First-principles data

cubic AuNa3O [Pm-3m] | PBEsol+D3(BJ) | formation energy: -0.81 eV per atom
tetragonal SnCdLi2Te4 [I-42m] | LDA | formation energy: -0.48 eV per atom
Cd2SnGeAs4 [I-42m] | PBEsol | formation energy: -0.03 eV per atom
monoclinic CuAgSr2O4 [C2/m] | MACE-MPA-0 (machine-learned potential) | formation energy: -1.72 eV per atom
monoclinic RhZr2Ge [P21/m] | r2SCAN+rVV10 | formation energy: -0.86 eV per atom
rhombohedral WMo3O6 [R3] | MS2 (remark: doubtful: it includes the strain energy of another functional's geometry) | formation energy: -1.76 eV per atom
Na2GeBr4 [Cmmm] | LDA | formation energy: -1.40 eV per atom
KBiSeTe [R3m] | mBEEF | formation energy: -0.74 eV per atom
BeAg2TiO4 [I-42m] | PBEsol | formation energy: -1.77 eV per atom
cubic AuMoZr2 [Fm-3m] | PBEsol | formation energy: -0.29 eV per atom
tetragonal LiAu3Lu4 [P4/mmm] | PBEsol | formation energy: -0.62 eV per atom
tetragonal Al2Mo2Ti [P4/mbm] | SCAN | formation energy: -0.29 eV per atom
cubic NbFrN2 [Fd-3m] | PET-MAD-S 1.6 (machine-learned potential) | formation energy: -0.98 eV per atom
tetragonal AgPtSc2 [P4/mmm] | PET-OMat-S (machine-learned potential) | formation energy: -0.77 eV per atom
hexagonal GaIrSc [P-6m2] | HSE06 | formation energy: -0.94 eV per atom
tetragonal AgTa2 [P4/nmm] | vdW-DF3-opt2 | formation energy: 0.12 eV per atom